Formula & Space group & System & Method & Result \\
\hline
(110) tetragonal RuNi surface & P4/mmm, no. 123 & 7.3 Å thick film & r2SCAN & average nearest-neighbor distance ⟨d_NN⟩ 2.484 Å; slab thickness between the outermost nuclei 5.331 Å; minimum atomic pair distance r_min 2.466 Å \\
HfSe2 & P21/c & (001) surface, 6.5 Å film & PBEsol & average nearest-neighbor distance ⟨d_NN⟩ 2.527 Å; slab thickness between the outermost nuclei 5.710 Å; minimum atomic pair distance r_min 2.404 Å \\
(100) orthorhombic Ga3As2Sb surface & Imm2, no. 44 & 8.2 Å thick film & PBEsol & average nearest-neighbor distance ⟨d_NN⟩ 2.473 Å; slab thickness between the outermost nuclei 6.959 Å; minimum atomic pair distance r_min 2.429 Å \\
rhombohedral BiSbSeTe2 & R3m, no. 160 & atomically thin sheet, layer number N = 1 & PBE+D3(BJ) & average nearest-neighbor distance ⟨d_NN⟩ 3.010 Å; thickness excluding van der Waals radii 7.181 Å; unit-cell parameter a 4.218 Å \\
(10-10) rhombohedral TiNbC2 surface & R-3m, no. 166 & 5.4 Å thick film & PBE & average nearest-neighbor distance ⟨d_NN⟩ 2.020 Å; slab thickness between the outermost nuclei 4.188 Å; minimum atomic pair distance r_min 1.997 Å \\
(001) monoclinic magnesium metasilicate surface & C2/m, no. 12 & 5.6 Å thick film & PBE & average nearest-neighbor distance ⟨d_NN⟩ 1.696 Å; slab thickness between the outermost nuclei 4.322 Å; minimum atomic pair distance r_min 1.590 Å \\
(10-10) trigonal Co2PtSi6 surface & P-3m1, no. 164 & 9.9 Å thick film & PBEsol & average nearest-neighbor distance ⟨d_NN⟩ 2.284 Å; slab thickness between the outermost nuclei 8.712 Å; minimum atomic pair distance r_min 2.221 Å \\
rhombohedral NbSSe & R3m, no. 160 & atomically thin sheet, N = 2 layers & PBE+D3(BJ) & average nearest-neighbor distance ⟨d_NN⟩ 2.507 Å; thickness excluding van der Waals radii 9.312 Å; avg. interlayer spacing 6.066 Å \\
(11-20) trigonal Ge2SiC surface & P3m1, no. 156 & 7.0 Å thick film & PBEsol & average nearest-neighbor distance ⟨d_NN⟩ 2.080 Å; slab thickness between the outermost nuclei 7.029 Å; minimum atomic pair distance r_min 1.769 Å \\
InGaAlSb3 & Imm2 & (100) surface, 6.6 Å film & PBEsol & average nearest-neighbor distance ⟨d_NN⟩ 2.697 Å; slab thickness between the outermost nuclei 5.110 Å; minimum atomic pair distance r_min 2.652 Å \\
(10-10) hexagonal cobalt(II) telluride surface & P6_3/mmc, no. 194 & 13.3 Å thick film & PBEsol & average nearest-neighbor distance ⟨d_NN⟩ 2.522 Å; slab thickness between the outermost nuclei 12.04 Å; minimum atomic pair distance r_min 2.468 Å \\
(11-20) trigonal LaTiTaO6 surface & P312, no. 149 & 5.3 Å thick film & PBE & average nearest-neighbor distance ⟨d_NN⟩ 1.914 Å; slab thickness between the outermost nuclei 4.554 Å; minimum atomic pair distance r_min 1.760 Å \\